DFT results

Compound & System & Method & Remark & Result \\
\hline
the reaction SiH2Cl2* → SiHCl2* + H* on Ni-terminated δ-Ni2Si(100) (axes b < a < c) precovered with 5.7 Cl per nm² & 1.05 nm² cell & optB88-vdW//rev-vdW-DF2 & the same calculation in rev-vdW-DF2 missed its lab check on clean surfaces' barriers & transition-state energy referenced to the vapor-phase reactant -0.87 eV; change in transition-state energy from the clean surface, with both energies relative to the gas 0.78 eV \\
SiH2I2* scission to SiH2I* + I* on Si-terminated IrSi (011) (axis convention b < a < c) precovered by 8.9 Cl nm⁻² & supercell area of 1.57 nm² & rev-vdW-DF2 & this method missed its lab check on clean surfaces' barriers; any barrier to entering the layer is left out; DFT didn't follow the whole path & transition-state energy referenced to the vapor-phase reactant 0.22 eV \\
reaction Rh(acac)(cod)* → Rh(cyclo[CH2CH2CHCHCH2CHCHCH])(acac)* + H* on Rh(111) precovered with 7.6 O per nm² & 1.57 nm² cell, acac: acetylacetonate, cod: 1,5-cyclooctadiene & rev-vdW-DF2 & this method missed its lab check on clean surfaces' barriers; the layer has a lower arrangement that the search missed; the layer rearranges into a higher form than its reference, and a lower one may exist; the search may have missed a lower arrangement of the layer & transition-state energy referenced to the vapor-phase reactant 0.00 eV; change in transition-state energy from the clean surface, with both energies relative to the gas 1.95 eV \\
the reaction N2H4* → 2 NH2* on Ru(0001) precovered with 2.9 CH2CHCH2 per nm² & 1.02 nm² cell & r2SCAN+rVV10//rev-vdW-DF2 & the same calculation in rev-vdW-DF2 missed its lab check on clean surfaces' barriers; any barrier to entering the layer is left out & transition-state energy referenced to the vapor-phase reactant -0.95 eV \\
reaction Cu(hfac)(cod)* → Cu(CF3C(O)CC(CF3)O)(cod)* + H* on Al/Cu-terminated η2-CuAl(001) (axes b < c < a) & cod: 1,5-cyclooctadiene, hfac: hexafluoroacetylacetonate & RPBE//rev-vdW-DF2 & it probably has a faster way to split & transition-state energy referenced to the vapor-phase reactant 1.67 eV \\
reaction SiHCl3* → SiCl3* + H* on Si-terminated CoSi2(111) precovered with 0.7 iPr-dad per nm² & 1.49 nm² cell, iPr-dad: 1,4-diisopropyl-1,4-diazabutadiene & RPBE//rev-vdW-DF2 & DFT didn't follow the whole path & transition-state energy referenced to the vapor-phase reactant 0.94 eV \\
reaction AlH3(N(CH3)3)* → AlH3* + N(CH3)3* on Al-terminated Al3Ti(110) precovered with 15.0 F per nm² & supercell area of 1.4 nm² & rev-vdW-DF2 & this method missed its lab check on clean surfaces' barriers; the surface itself rearranges; counts from the reactant's rearranged layer; may include a further rebuilding of the surface & transition-state energy referenced to the vapor-phase reactant 0.60 eV \\
SiH3N(CH3)2* → SiH2N(CH3)2* + H* reaction on N(CH3)2-precovered (4.1 N(CH3)2/nm²) RuSi(110) of CsCl type with Ru/Si termination & supercell area of 0.97 nm² & optB88-vdW//rev-vdW-DF2 & the same calculation in rev-vdW-DF2 missed its lab check on clean surfaces' barriers; the surface itself rearranges; the layer rearranges into a higher form than its reference, and a lower one may exist; an earlier saddle may be higher; the top lies below the separated reactants or products & transition-state energy referenced to the vapor-phase reactant -0.93 eV; change in transition-state energy from the clean surface, with both energies relative to the gas 0.90 eV \\
reaction chd* → cyclo[CH2CHCHCHCHCH]* + H* on Mo(110) precovered with 3.6 N(CH3)2 per nm² & 1.12 nm² cell, chd: 1,3-cyclohexadiene & RPBE//rev-vdW-DF2 & the layer rearranges into a higher form than its reference, and a lower one may exist; any barrier to entering the layer is left out & transition-state energy referenced to the vapor-phase reactant 1.65 eV \\
SiH2I2* → SiHI2* + H* on I-precovered, Si-terminated tetragonal WSi2(112) (5.6 I/nm²) & supercell area of 1.24 nm² & r2SCAN+rVV10//rev-vdW-DF2 & the same calculation in rev-vdW-DF2 missed its lab check on clean surfaces' barriers; the layer has a lower arrangement that the search missed; the barrier may be too high, as the path starts above the reactants' lowest state; the surface itself rearranges; the layer rearranges into a higher form than its reference, and a lower one may exist; may include a further rebuilding of the surface; a lower path, on which other bonds change too, may exist & transition-state energy referenced to the vapor-phase reactant 1.96 eV \\
the reaction SiCl2F2* → SiCl2F* + F* on Ni/Si-terminated NiSi(010) (axes b < a < c) & - & RPBE//rev-vdW-DF2 & the path may rise further; only an estimate, as no saddle converged & transition-state energy referenced to the vapor-phase reactant 1.28 eV \\
the reaction SiI3OCH(CH3)2* → CH3CH(CH3)O* + SiI3* on Si/Ti-terminated Ti5Si3(0001) & - & optB88-vdW//rev-vdW-DF2 & the same calculation in rev-vdW-DF2 missed its lab check; the program warned about an electronic state; it probably has a faster way to split; further bonds break past the saddle & transition-state energy referenced to the vapor-phase reactant -2.85 eV \\
AlH(CH3)2(a) → Al(CH3)2(a) + H(a) on Al-terminated RuAl(100) predosed to a coverage of 22.3 Ru atoms/nm² & supercell area of 1.07 nm² & r2SCAN+rVV10//rev-vdW-DF2 & the same calculation in rev-vdW-DF2 missed its lab check on clean surfaces' barriers; the layer has a lower arrangement that the search missed; the program warned about an electronic state; the layer is metastable & transition-state energy referenced to the vapor-phase reactant -4.52 eV; change in transition-state energy from the clean surface, with both energies relative to the gas -3.56 eV \\
dissociation of Al(Me-amd)I2* into AlI2* and Me-amd* on NiAl(100) with Al termination & Me-amd: N,N'-dimethylacetamidinate & optB88-vdW//rev-vdW-DF2 & the same calculation in rev-vdW-DF2 missed its lab check; the surface itself rearranges; only an estimate, as no saddle converged; further bonds break past the saddle & transition-state energy referenced to the vapor-phase reactant -2.79 eV \\
the reaction SiH3N(CH3)2* → N(CH3)2* + SiH3* on Si-terminated tetragonal MoSi2(112) precovered with 16.9 Si per nm² & 1.24 nm² cell & r2SCAN+rVV10//rev-vdW-DF2 & the same calculation in rev-vdW-DF2 missed its lab check on clean surfaces' barriers; the layer has a lower arrangement that the search missed; the surface itself rearranges; the layer rearranges into a lower form than its reference & transition-state energy referenced to the vapor-phase reactant -0.79 eV; change in transition-state energy from the clean surface, with both energies relative to the gas 0.09 eV \\
the reaction SiH2I2* → SiH2I* + I* on Si-terminated Mo3Si(110) precovered with 3.7 N(CH3)2 per nm² & 1.35 nm² cell & RPBE//rev-vdW-DF2 & the layer rearranges into a higher form than its reference, and a lower one may exist; the search may have missed a lower arrangement of the layer; any barrier to entering the layer is left out & transition-state energy referenced to the vapor-phase reactant 0.57 eV \\